Calculated properties

Within harmonic transition-state theory on RPBE//rev-vdW-DF2, the reaction Ru(chd)(CO)3* + O* → Ru(chd)(CO)2* + CO2* on Ru(10-15) (chd: 1,3-cyclohexadiene) (remark: the barrier may be far too high, as the path may not begin at the reactant's lowest pose; only an estimate, as no saddle converged) is found to have a log10 of the forward reaction rate per site in s⁻¹ at unit coverages and 200 °C of -5.9, a log10 of the forward reaction rate per site in s⁻¹ at unit coverages and 300 °C of -2.9, a log10 of the forward reaction rate per site in s⁻¹ at unit coverages and 400 °C of -0.9 and a log₁₀(k_−1/s⁻¹), reverse step, per site with θ = 1 for each reacting adsorbate, T = 300 °C of -2.2.

The reaction H(surface) + 1/2 F2(g) → F(surface) + 1/2 H2(g) on Ge(100)-(2×1), with one H on each dimer atom, after replacing 0.8 H per nm² by F (1.28 nm² cell) was studied in HSE06//r²SCAN+rVV10 (remark: r2SCAN+rVV10 missed its lab check on metals), where its mean reaction energy between zero coverage and this coverage equals -3.11 eV.

cobalt at the coincidence-lattice interface between the (110) face of Mo and the (0001) face of Ru (one solute atom per 1.05 nm², matched at 15:16 surface cells, rotated by 24.7°, Ru strained by 3% and 0.9%) was studied in PBEsol (remark: not checked against measurements; an idealized interface, with no sites tried inside the Ru), where its lowest segregation energy, referenced to a substitutional site in bulk Mo (negative values favour segregation) equals -0.59 eV.

The reaction Si-O + HBr → Si-Br + H-O of one molecule with one Si-O bond in amorphous HfSiO4 (at one 1.6 Å bond picked for a low transition state and for a low product, with the attacked Si bonded to 4 O, and the leaving O to 2 Si at an angle of 130° to the bond) was studied in r²SCAN+rVV10 (remark: barely checked against measurements; a learned potential made the glass; other bonds change too; probably about 0.2 eV too low, to judge by coupled cluster on molecules; the search is unsure in glasses with a metal; the highest of 2 saddles; the attacked bond doesn't fully break; a higher saddle may lie on the way), where its E(TS) − E(free molecule) − E(empty glass) equals 0.48 eV.

Within PBEsol, W on In's site in zinc-blende InAs [F-43m] (charge +1, 2 unpaired electrons) is found to have a d_W–As (4 nearest As) of 2.45 angstrom.

A calcium-on-aluminum substitution (Ca<sub>Al</sub>) in zinc-blende aluminium phosphide was studied in HSE06, where its nearest-neighbour Ca–P distance, charge state +1 equals 2.76 angstrom, its off-center displacement of Ca (charge state +1) equals 0.92 angstrom, its nearest-neighbour Ca–P distance, charge state -1 equals 2.61 angstrom and its off-center displacement of Ca (charge state -1) equals 0.10 angstrom.

Cl absorbed interstitially beneath the Si-terminated (021) surface of C49 TiSi<sub>2</sub> (axes a < c < b, 1.2 Cl atoms/nm², most stable site 2.37 to 4.73 Å deep) was studied in rev-vdW-DF2 (remark: the real surface would probably be partly covered by its own adatoms; metastable, as a structure with a displaced host atom lies over 1 eV lower), where its height of the chlorine atom over the uppermost atoms of the pristine surface equals -5.26 angstrom, its r(Cl–nearest Si) equals 2.13 angstrom, its r(Cl–nearest Ti) equals 2.26 angstrom and its QTAIM charge of Cl equals -1.03 e.

A cadmium-on-germanium substitution (Cd<sub>Ge</sub>) in rutile germanium oxide (with the pure elements as reservoirs) was studied in HSE06 (remark: not checked against measurements), where its formation energy ΔE<sub>f</sub> with the Fermi level at the center of the bandgap equals 5.82 eV, its most stable charge state with the Fermi level at midgap equals -2 e, its E<sub>f</sub>(q = 0, E<sub>F</sub> = E<sub>VBM</sub>) equals 7.44 eV, its E<sub>f</sub>(q = -1, E<sub>F</sub> = E<sub>VBM</sub>) equals 8.15 eV and its E<sub>f</sub>(q = -2, E<sub>F</sub> = E<sub>VBM</sub>) equals 9.60 eV.

Within r²SCAN ΔSCF on r²SCAN+rVV10 geometries, a Cl atom (in Cl4Nb; bonded to Nb, and to Ir of the surface; Cl-Nb 2.52 Å, Cl-surface Ir 2.42 Å; one of 2 alike) of reacted NbCl5 (split into Cl4Nb (on Ir and O) and Cl (on Ir)) on 0.25 ML O(fcc)/Ir(111)-(2×2) (coverage 0.98 per nm²) (remark: not checked against measurements; other products may be lower) is found to have a ΔE<sub>B</sub>(Cl 2p3/2) + Φ(adsorbate-free surface), relative to the average over 5 Cl bonded to Nb in gaseous NbCl<sub>5</sub> of -2.05 eV, an initial-state part of the Cl 2p3/2 shift (relative to Cl bonded to Nb in gaseous NbCl5, a mean over 5 such atoms, after adding the adsorbate-free surface's work function) of 0.39 eV and a final-state (screening) part of the Cl 2p3/2 shift (relative to Cl bonded to Nb in gaseous NbCl5, a mean over 5 such atoms, after adding the adsorbate-free surface's work function) of -2.44 eV.

Within r2SCAN, hexagonal Ta<sub>5</sub>N<sub>6</sub> [P6<sub>3</sub>/mcm] is found to have an unrelaxed bulk modulus (homogeneous strain, fixed internal coordinates) of 341 GPa.

thermal ALD of CuAl2 on Al/Cu-terminated θ-CuAl2(101) from Cu(hfac)2, then Al(CH3)3 (doses: 10 Pa for 2 s then 100 Pa for 10 s, with 5 s purges, hfac: hexafluoroacetylacetonate) was studied in a mean-field microkinetic model on r²SCAN+rVV10//rev-vdW-DF2 (worse than guessing on published processes) (remark: this model missed its lab check; the precursor already loosens a ligand as it lands; the model has no sink for the precursor's carbon, so any that stays limits growth; saturation is unsure, as dense layers rebuild the surface; no growth of CuAl2, with solid C favoured; that may be false, as this functional puts deposition too far uphill; the co-reactant alone keeps depositing its own metal), where its net Al deposition per ALD cycle at 200 °C equals 0.00 atoms/nm², its net Cu deposition per ALD cycle at 200 °C equals 0.00 atoms/nm², its net Al deposition per ALD cycle at 300 °C equals 0.00 atoms/nm², its net Cu deposition per ALD cycle at 300 °C equals 0.00 atoms/nm², its net Al deposition per ALD cycle at 400 °C equals 0.00 atoms/nm² and its net Cu deposition per ALD cycle at 400 °C equals 0.00 atoms/nm².

Within LAK with a full core hole on r²SCAN geometries, an O atom (neighbours Ga at 1.82 Å (which has 4 O), Zn at 1.92 Å (4 O), Zn at 1.94 Å (4 O)) in amorphous Ga-Zn oxide (Ga:Zn = 1:2) (defect-free, quenched sample 3, 1 eV broadening, energy scale calibrated to ZnO's measured peak) (remark: not checked against measurements; a learned potential made the glass) is found to have a maximum cross-section σ<sub>max</sub> of the 1st of 2 O K-edge absorption peaks of 1.03 Mb and an O K-edge XAS peak cross-section (peak 2 of 2) of 0.37 Mb.